Calculated properties

When the second transition state in the aqueous cleavage of the Ge-O bond of GeCl2(OH)-OGeH3 (a cluster model of GeO2) by acid hydrolysis with H3O⁺ (3 further explicit waters, etchant at 1 mol/L, associative path; at this point: H transfer) is calculated with ωB97M-V/SMD//B3LYP-D4, the Ge-O Wiberg bond order (bond to the leaving group) is 0.62, the intrinsic atomic orbital charge on the central Ge is 1.45 e and the intrinsic atomic orbital charge on the leaving O is -0.80 e.
When the first intermediate in the aqueous cleavage of the Ge-O bond of Ge(OH)3-OH by HCl (3 further explicit waters, etchant at 1 mol/L, its parts already together, associative path; at this point: adduct) is calculated with ωB97M-V/SMD//B3LYP-D4, the Ge-O Wiberg bond order (bond to the leaving group) is 0.71, the intrinsic atomic orbital charge on the central Ge is 1.64 e, the intrinsic atomic orbital charge on the leaving O is -0.83 e and the Ge-Cl Wiberg bond order (new bond) is 0.47.
When the second transition state in the aqueous cleavage of the Ge-O bond of GeH(GeH3)2-OH (a cluster model of germanium) by H2O2 (keeping its O-O bond) (3 further explicit waters, etchant at 1 mol/L, associative path; at this point: Ge-O breaks and 2 H transfers) is calculated with ωB97M-V/SMD//B3LYP-D4, the Ge-O Wiberg bond order (bond to the leaving group) is 0.46, the intrinsic atomic orbital charge on the central Ge is 0.57 e and the intrinsic atomic orbital charge on the leaving O is -0.89 e.
We ran ωB97M-V/SMD//B3LYP-D4 on the third transition state in the aqueous cleavage of the Ge-O bond of Ge(OH)F2-OGe(OH)3 (a cluster model of GeO2) by H2O2 (keeping its O-O bond) (3 further explicit waters, etchant at 1 mol/L, associative path; at this point: H transfer) and found that its Ge-O Wiberg bond order (bond to the leaving group) is 0.61, its intrinsic atomic orbital charge on the central Ge is 1.77 e and its intrinsic atomic orbital charge on the leaving O is -0.96 e.
When the first transition state in the aqueous cleavage of the Ge-O bond of Ge(OH)3-OSiH3 (a cluster model of SiGe's oxide) by HCl (3 further explicit waters, etchant at 1 mol/L, its parts already together, associative path; at this point: Ge-Cl forms) is calculated with ωB97M-V/SMD//B3LYP-D4, the Ge-O Wiberg bond order (bond to the leaving group) is 0.75, the intrinsic atomic orbital charge on the central Ge is 1.72 e, the intrinsic atomic orbital charge on the leaving O is -0.97 e and the Ge-Cl Wiberg bond order (forming bond) is 0.21.
We ran ωB97M-V/SMD//B3LYP-D4 on the third intermediate in the aqueous cleavage of the Ge-O bond of Ge(OH)2F-OGe(OH)3 (a cluster model of GeO2) by acid hydrolysis with H3O⁺ (3 further explicit waters, etchant at 1 mol/L, associative path; at this point: adduct) and found that its Ge-O Wiberg bond order (bond to the leaving group) is 0.38, its intrinsic atomic orbital charge on the central Ge is 1.80 e and its intrinsic atomic orbital charge on the leaving O is -0.80 e.
We ran ωB97M-V/SMD//B3LYP-D4 on the second intermediate in the aqueous cleavage of the Ge-O bond of Ge(OH)3-OGe(OH)3 (a cluster model of GeO2) by water (3 further explicit waters, in pure water, associative path; at this point: adduct) and found that its Ge-O Wiberg bond order (bond to the leaving group) is 0.55, its intrinsic atomic orbital charge on the central Ge is 1.72 e and its intrinsic atomic orbital charge on the leaving O is -0.96 e.
When the second transition state (TS2) in the mechanism by which HF cleaves the Ge–O bond of Ge(OH)3-OGeH3 (a cluster representing GeO2) in water (3 further explicit waters, etchant at 1 mol/L, associative path; at this point: H transfer) is calculated with ωB97M-V/SMD//B3LYP-D4, the Ge-O Wiberg bond order (bond to the leaving group) is 0.55, the intrinsic atomic orbital charge on the central Ge is 1.76 e and the intrinsic atomic orbital charge on the leaving O is -0.87 e.
When the intermediate in the aqueous cleavage of the Ge-O bond of Ge(OH)3-OSiH3 (a cluster model of SiGe's oxide) by NH2OH (by its O) (3 further explicit waters, etchant at 1 mol/L, associative path; at this point: adduct) is calculated with ωB97M-V/SMD//B3LYP-D4, the Ge-O Wiberg bond order (bond to the leaving group) is 0.56, the intrinsic atomic orbital charge on the central Ge is 1.71 e and the intrinsic atomic orbital charge on the leaving O is -0.99 e.
When the second reaction intermediate (IM2) in the aqueous-phase Ge–O scission of the GeO2 model cluster GeCl(OH)2-OGeH3 by H3PO4 (3 further explicit waters, etchant at 1 mol/L, associative path; at this point: adduct) is calculated with ωB97M-V/SMD//B3LYP-D4, the Ge-O Wiberg bond order (bond to the leaving group) is 0.42, the intrinsic atomic orbital charge on the central Ge is 1.61 e and the intrinsic atomic orbital charge on the leaving O is -0.78 e.
We ran ωB97M-V/SMD//B3LYP-D4 on the third transition state for cleavage of the Ge–O bond in the GeO2 cluster model Ge(OH)F2-OGe(OH)3 by OH⁻ in aqueous solution (3 further explicit waters, etchant at 1 mol/L, associative path; at this point: 2 H transfers) and found that its Ge-O Wiberg bond order (bond to the leaving group) is 0.73, its intrinsic atomic orbital charge on the central Ge is 1.82 e and its intrinsic atomic orbital charge on the leaving O is -0.95 e.
When the first transition state in the aqueous cleavage of the Ge-O bond of Ge(OH)3-OSi(OH)3 (a cluster model of SiGe's oxide) by OH⁻ (3 further explicit waters, etchant at 1 mol/L, associative path; at this point: Ge-O forms and H transfer) is calculated with ωB97M-V/SMD//B3LYP-D4, the Ge-O Wiberg bond order (bond to the leaving group) is 0.67, the intrinsic atomic orbital charge on the central Ge is 1.72 e, the intrinsic atomic orbital charge on the leaving O is -1.01 e and the Ge-O Wiberg bond order (forming bond) is 0.39.
When the third transition state in the aqueous cleavage of the Ge-O bond of GeCl3-OGeH3 (a cluster model of GeO2) by H2O2 (keeping its O-O bond) (3 further explicit waters, etchant at 1 mol/L, associative path; at this point: H transfer) is calculated with ωB97M-V/SMD//B3LYP-D4, the Ge-O Wiberg bond order (bond to the leaving group) is 0.52, the intrinsic atomic orbital charge on the central Ge is 1.27 e and the intrinsic atomic orbital charge on the leaving O is -0.83 e.
When the second transition state in the aqueous cleavage of the Ge-O bond of Ge(OH)3-OH by HCl (3 further explicit waters, etchant at 1 mol/L, its parts already together, associative path; at this point: H transfer) is calculated with ωB97M-V/SMD//B3LYP-D4, the Ge-O Wiberg bond order (bond to the leaving group) is 0.51, the intrinsic atomic orbital charge on the central Ge is 1.63 e and the intrinsic atomic orbital charge on the leaving O is -0.76 e.
When the first intermediate in the aqueous cleavage of the Ge-O bond of Ge(OH)2F-OSiH3 (a cluster model of SiGe's oxide) by H3PO4 (3 further explicit waters, etchant at 1 mol/L, associative path; at this point: adduct) is calculated with ωB97M-V/SMD//B3LYP-D4, the Ge-O Wiberg bond order (bond to the leaving group) is 0.66, the intrinsic atomic orbital charge on the central Ge is 1.78 e and the intrinsic atomic orbital charge on the leaving O is -0.96 e.
We ran ωB97M-V/SMD//B3LYP-D4 on the first transition state in the aqueous cleavage of the Ge-O bond of GeH3-OH by HF (3 further explicit waters, etchant at 1 mol/L, associative path; at this point: Ge-F forms and 2 H transfers) and found that its Ge-O Wiberg bond order (bond to the leaving group) is 0.55, its intrinsic atomic orbital charge on the central Ge is 0.81 e, its intrinsic atomic orbital charge on the leaving O is -0.90 e and its Ge-F Wiberg bond order (forming bond) is 0.24.
We ran ωB97M-V/SMD//B3LYP-D4 on the third transition state in the aqueous cleavage of the Ge-O bond of Ge(OH)3-OGeH3 (a cluster model of GeO2) by water (3 further explicit waters, in pure water, associative path; at this point: H transfer) and found that its Ge-O Wiberg bond order (bond to the leaving group) is 0.55, its intrinsic atomic orbital charge on the central Ge is 1.72 e and its intrinsic atomic orbital charge on the leaving O is -0.83 e.
We ran ωB97M-V/SMD//B3LYP-D4 on the second transition state (TS2) in the mechanism by which HCl cleaves the Ge–O bond of GeF3-OGe(OH)3 (a cluster representing GeO2) in water (3 further explicit waters, etchant at 1 mol/L, its parts already together, associative path; at this point: Ge-Cl forms) and found that its Ge-O Wiberg bond order (bond to the leaving group) is 0.74, its intrinsic atomic orbital charge on the central Ge is 1.87 e, its intrinsic atomic orbital charge on the leaving O is -0.93 e and its Ge-Cl Wiberg bond order (forming bond) is 0.07.
We ran ωB97M-V/SMD//B3LYP-D4 on intermediate IM2 in the Ge-O bond-breaking reaction of HF2⁻(aq) with the GeO2 model cluster Ge(OH)3-OGe(OH)3 (3 further explicit waters, etchant at 1 mol/L, associative path; at this point: adduct) and found that its Ge-O Wiberg bond order (bond to the leaving group) is 0.42, its intrinsic atomic orbital charge on the central Ge is 1.78 e, its intrinsic atomic orbital charge on the leaving O is -0.81 e and its Ge-F Wiberg bond order (new bond) is 0.51.
We ran ωB97M-V/SMD//B3LYP-D4 on the first transition state in the aqueous cleavage of the Ge-O bond of Ge(OH)3-OSi(OH)3 (a cluster model of SiGe's oxide) by F⁻ (3 further explicit waters, etchant at 1 mol/L, associative path; at this point: Ge-F forms) and found that its Ge-O Wiberg bond order (bond to the leaving group) is 0.73, its intrinsic atomic orbital charge on the central Ge is 1.76 e, its intrinsic atomic orbital charge on the leaving O is -0.98 e and its Ge-F Wiberg bond order (forming bond) is 0.15.
When the third transition state in the aqueous cleavage of the Ge-O bond of Ge(OH)3-OGe(OH)3 (a cluster model of GeO2) by NH2OH (by its O) (3 further explicit waters, etchant at 1 mol/L, associative path; at this point: Ge-O breaks) is calculated with ωB97M-V/SMD//B3LYP-D4, the Ge-O Wiberg bond order (bond to the leaving group) is 0.16, the intrinsic atomic orbital charge on the central Ge is 1.74 e and the intrinsic atomic orbital charge on the leaving O is -0.83 e.
When the second transition state in the aqueous cleavage of the Ge-O bond of Ge(OH)2F-OSiH3 (a cluster model of SiGe's oxide) by F⁻ (3 further explicit waters, etchant at 1 mol/L, associative path; at this point: Ge-O forms) is calculated with ωB97M-V/SMD//B3LYP-D4, the Ge-O Wiberg bond order (bond to the leaving group) is 0.65, the intrinsic atomic orbital charge on the central Ge is 1.78 e, the intrinsic atomic orbital charge on the leaving O is -1.00 e and the Ge-O Wiberg bond order (forming bond) is 0.11.
When the second intermediate in the aqueous cleavage of the Ge-O bond of Ge(OH)3-OSiH3 (a cluster model of SiGe's oxide) by two HF (3 further explicit waters, etchant at 1 mol/L, its parts already together, associative path; at this point: adduct) is calculated with ωB97M-V/SMD//B3LYP-D4, the Ge-O Wiberg bond order (bond to the leaving group) is 0.71, the intrinsic atomic orbital charge on the central Ge is 1.78 e, the intrinsic atomic orbital charge on the leaving O is -0.99 e and the Ge-F Wiberg bond order (new bond) is 0.50.
When the second transition state in the aqueous cleavage of the Ge-O bond of Ge(OH)3-OSiH3 (a cluster model of SiGe's oxide) by acetic acid (3 further explicit waters, etchant at 1 mol/L, associative path; at this point: H transfer) is calculated with ωB97M-V/SMD//B3LYP-D4, the Ge-O Wiberg bond order (bond to the leaving group) is 0.44, the intrinsic atomic orbital charge on the central Ge is 1.72 e and the intrinsic atomic orbital charge on the leaving O is -0.91 e.
When the first intermediate in the aqueous cleavage of the Ge-O bond of Ge(OGeH3)(OH)2-OGeH3 (a cluster model of GeO2) by HF (3 further explicit waters, etchant at 1 mol/L, associative path; at this point: adduct) is calculated with ωB97M-V/SMD//B3LYP-D4, the Ge-O Wiberg bond order (bond to the leaving group) is 0.56, the intrinsic atomic orbital charge on the central Ge is 1.74 e, the intrinsic atomic orbital charge on the leaving O is -0.89 e and the Ge-F Wiberg bond order (new bond) is 0.45.
We ran ωB97M-V/SMD//B3LYP-D4 on the third transition state in the aqueous cleavage of the Ge-O bond of Ge(OH)3-OGe(OH)3 (a cluster model of GeO2) by two HF (3 further explicit waters, etchant at 1 mol/L, its parts already together, associative path; at this point: Ge-O breaks) and found that its Ge-O Wiberg bond order (bond to the leaving group) is 0.12, its intrinsic atomic orbital charge on the central Ge is 1.82 e and its intrinsic atomic orbital charge on the leaving O is -0.85 e.